DFT results

- MgMnS2 [C2/m], strained +2.25% in shear between [001] and [010]: GGA-PBE CBM effective mass 1.18 mₑ